Computed values

- MnNi4Zn in C2/m, monoclinic: DFT-r2SCAN cell volume per atom 11 A^3/atom
- Zr2NbRu3 in Cmmm, orthorhombic: DFT-r2SCAN shear modulus G 74.2 GPa, Young's modulus 199 GPa, transverse contraction ratio 0.34, crystallographic density Dx 9.56 g cm⁻³, bulk modulus 209 GPa, universal anisotropy index A^U 0.05